Task: estimate the r2SCAN+SOC result for Pd5AgP (space group P4/mmm) (r2SCAN structure).
Answer: ballistic conductance per unit area across the (001) plane 0.572 ×10¹⁵ S/m², ballistic conductance per unit area across the (100) plane 0.546 ×10¹⁵ S/m², ballistic conductance per unit area across the (110) plane 0.581 ×10¹⁵ S/m², ballistic conductance per unit area across the (101) plane 0.565 ×10¹⁵ S/m² and ballistic conductance per unit area across the (111) plane 0.575 ×10¹⁵ S/m²

Q: What does r2SCAN with HSE06 band edges + a polaron self-interaction correction give for Ga on Zr's site in HfZrO4 (space group P-1) (an ordered alloy) (remark: a charge may not be stable; such peaks were too low in GaN; this method missed its lab check on levels)?
A: The PL peak position for radiative electron capture by the 0 charge state is 3.10 eV.

Q: What does CCSD(T)//ωB97X-D3(BJ) give for dissociative electron attachment to gas-phase ZrFCl₃ yielding Cl⁻ and ZrFCl₂ (remark: not checked against measurements)?
A: The reaction threshold energy from thermochemistry at 0 K is 1.41 eV.

Q: What does r2SCAN+rVV10 give for polar o-ZrO₂ co-doped on the cation sublattice with Y (12.5%) and Ta (12.5%) (stress-free, one quasi-random Zr24Y4Ta4O64 cell, single domain, axis 1 the long one and 3 along the polarization as counted from fluorite) (remark: not checked against measurements)?
A: The elastic stiffness C44 is 84 GPa, the elastic stiffness C55 is 82 GPa and the elastic stiffness C66 is 120 GPa.

Task: estimate the B2GP-PLYP-D3(BJ)//ωB97X-D3(BJ) result for the gas-phase dissociative electron attachment e⁻ + BH3(py) → BH2(py)⁻ + H (py: pyridine) (remark: not checked against measurements).
Answer: reaction threshold energy from thermochemistry at 0 K 2.53 eV

Q: What does r2SCAN on r2SCAN+rVV10 geometries give for the reaction Si-N + H2 → Si-H + H-N of one molecule with one Si-N bond in amorphous SiN:H containing 20 at.% hydrogen (modeled as Si₄₄N₆₂H₂₆) (at one 1.8 Å bond picked as typical, with the attacked Si bonded to 4 N, and the leaving N to 3 Si at angles of 113° and 140° to the bond) (remark: not checked against measurements; the glass is a bond-switching model)?
A: The relative energy ΔE of the reactant complex (free gas + empty glass = 0) is 0.18 eV.

Task: estimate the r²SCAN result for an In atom (neighbours O at 2.08, 2.09, 2.16, 2.18 and 2.45 Å; nearest metal Ga at 3.08 Å; 5.64 Å from the defect) at an O vacancy (charge +1; the missing O was bonded to 1 In, 1 Ga and 1 Zn; nearest metals In at 2.3 Å, Zn at 2.3 Å, Ga at 2.6 Å, Zn at 3.2 Å and Ga at 3.6 Å) in non-crystalline In–Ga–Zn oxide with [In]:[Ga]:[Zn] = 1:3:2 (remark: not checked against measurements; a learned potential made the glass; it may ionize in a larger cell; this method's Ga and In couplings were 30 to 70% too small in two measured radicals; the isotropic part lacks core polarization; this form is never the stable one in HSE06).
Answer: ¹¹⁵In isotropic hyperfine coupling constant 149 MHz, principal ¹¹⁵In hyperfine coupling constant of least magnitude 149 MHz, intermediate-magnitude principal value of the ¹¹⁵In hyperfine tensor 149 MHz and ¹¹⁵In hyperfine interaction along the principal axis of strongest coupling 150 MHz

Task: estimate the r²SCAN result for a Zn atom (bonded to 4 O; 2.43 Å from the defect) at interstitial H (charge -1; as a hydroxyl; nearest metals Zn at 2.4 Å, Zn at 2.4 Å, Zn at 2.6 Å, Zn at 2.8 Å and Zn at 2.9 Å) in indium zinc oxide (amorphous, 1 In per 5 Zn) (remark: such values missed their lab check; a learned potential made the glass; it may ionize in a larger cell; metals trap two of the electrons, and in HSE06 such forms are almost never as stable as charge +1; includes a lasting rearrangement of the glass).
Answer: ⁶⁷Zn quadrupolar coupling constant C_Q 13.7 MHz and EFG asymmetry parameter η 0.50